Relaxed structures from a DFT study of N2H4 adsorbed on Ru(0001) precovered with 5.9 O per nm²

They can include metastable forms and reference structures, such as a clean host or a free molecule. Learned potentials proposed many of the starting structures, and made any amorphous part.

A slab (H4N2O6Ru64), relaxed in rev-vdW-DF2 with the first 32 atoms held:
76
Lattice="10.8425 0 0 -5.4212 9.3898 0 0 0 22.5" pbc="T T F"
Ru 0 1.565 6
Ru 2.711 1.565 6
Ru 5.421 1.565 6
Ru 8.132 1.565 6
Ru -1.355 3.912 6
Ru 1.355 3.912 6
Ru 4.066 3.912 6
Ru 6.777 3.912 6
Ru -2.711 6.26 6
Ru 0 6.26 6
Ru 2.711 6.26 6
Ru 5.421 6.26 6
Ru -4.066 8.607 6
Ru -1.355 8.607 6
Ru 1.355 8.607 6
Ru 4.066 8.607 6
Ru 1.355 0.783 8.138
Ru 4.066 0.783 8.138
Ru 6.777 0.783 8.138
Ru 9.487 0.783 8.138
Ru 0 3.13 8.138
Ru 2.711 3.13 8.138
Ru 5.421 3.13 8.138
Ru 8.132 3.13 8.138
Ru -1.355 5.477 8.138
Ru 1.355 5.477 8.138
Ru 4.066 5.477 8.138
Ru 6.777 5.477 8.138
Ru -2.711 7.825 8.138
Ru 0 7.825 8.138
Ru 2.711 7.825 8.138
Ru 5.421 7.825 8.138
Ru 0.016 1.562 10.241
Ru 5.438 1.554 10.24
Ru -1.351 3.915 10.24
Ru 5.41 6.261 10.232
Ru 1.366 8.618 10.25
Ru 2.698 1.554 10.299
Ru 8.113 1.558 10.316
Ru 1.333 3.901 10.257
Ru 4.077 3.916 10.272
Ru 6.773 3.901 10.275
Ru -2.698 6.257 10.299
Ru -0.007 6.262 10.289
Ru 2.724 6.264 10.27
Ru -4.067 8.615 10.262
Ru -1.35 8.6 10.299
Ru 4.074 8.591 10.305
Ru 2.688 3.177 12.347
Ru 1.396 5.431 12.337
Ru 4.06 5.476 12.344
Ru 1.379 0.805 12.417
Ru 4.032 0.794 12.367
Ru 9.473 0.76 12.375
Ru 0.001 3.099 12.364
Ru 5.431 3.117 12.352
Ru 8.092 3.154 12.369
Ru 6.758 5.424 12.369
Ru -1.372 5.566 12.386
Ru -2.611 7.795 12.398
Ru -0.058 7.759 12.401
Ru 2.739 7.814 12.372
Ru 5.386 7.795 12.439
Ru 6.823 0.819 12.466
O 5.342 1.6 13.645
O -1.375 3.997 13.6
O 1.355 8.504 13.61
O -3.957 8.566 13.604
O -0.027 1.55 13.669
O 5.405 6.151 13.656
N 2.286 3.595 14.463
N 1.533 4.87 14.458
H 0.59 4.701 14.837
H 1.695 2.856 14.871
H 3.139 3.702 15.025
H 2.019 5.562 15.042
